DFT results

| crystal | space group | system | functional | remark | result |
|---|---|---|---|---|---|
| cubic MgScZnNi intermetallic | No. 216 | - | hybrid DFT (HSE06) | without LO-TO splitting | highest zone-center phonon frequency 273 cm-1 |
| Cs2RbInI4 | P2/m | - | DFT-PBEsol | - | formation energy -1.4 eV/atom |
| tetragonal Na$_{2}$SrMgBi$_{2}$ intermetallic | No. 115 | - | MACE-MPA-0 (machine-learned potential) | - | volume 34 Å³/atom |
| orthorhombic CuInAl$_{2}$Ga$_{2}$O$_{8}$ | No. 44 | - | DFT-PBEsol | - | transverse speed of sound in a polycrystal 3.312 km/s; elastic Debye temperature 507.6 K |
| cubic MgLu$_{2}$O$_{4}$ (magnesium lutetium oxide) | No. 227 | - | DFT (r2SCAN) | - | formation energy -3.5 eV/atom |
| tetragonal CuPt$_{4}$ intermetallic | No. 87 | - | DFT (r2SCAN) | - | lowest optical phonon at the zone centre (negative if imaginary) 98.47 cm⁻¹ |
| tetragonal SrCr$_{2}$C$_{2}$ (strontium chromium carbide) | No. 139 | +0.5% biaxial strain in the (001) plane | r2SCAN+rVV10 | - | volume 14 Å³/atom |
| TiNbMoCu | F-43m | +1% biaxial strain in the (001) plane | hybrid DFT (HSE06) | without LO-TO splitting | highest zone-center phonon frequency 240 cm-1 |
| NaBeAs | P-6m2 | - | hybrid DFT (HSE06) | - | computed smallest direct gap 1.922 eV |
| tetragonal Ti$_{4}$CoSi (titanium cobalt silicide) | No. 97 | - | WC | doubtful: it includes the strain energy of another functional's geometry | formation energy -0.5 eV/atom |
| monoclinic Ga$_{5}$N$_{2}$AsSb$_{2}$ | No. 8 | - | DFT-PBEsol | - | volume 19 Å³/atom |
| cubic Sc$_{3}$AlN$_{4}$ (scandium aluminum nitride) | No. 221 | at 4 GPa | LC-ωPBE | - | computed band gap 6.3 eV |
| tetragonal ScMo$_{2}$Si$_{2}$ (scandium molybdenum silicide) | No. 127 | on the lattice of ScNb2Si2 | r2SCAN+SOC | - | density of states within about 0.2 eV of the Fermi level 0.649 states/eV per atom |
| orthorhombic Ta$_{2}$NbGe$_{6}$ (tantalum niobium germanide) | No. 21 | - | hybrid DFT (HSE06) | - | computed band gap 0.0 eV |
| Ba2SrMn2O8 | R-3m | +1.5% biaxial strain in the (0001) plane, other dimensions held | DFT-PBEsol | - | lowest optical phonon at the zone centre (negative if imaginary) -57.16 cm⁻¹ |
| orthorhombic GaAl$_{3}$Sb$_{3}$As | No. 25 | - | r2SCANh | - | computed band gap 1.3 eV |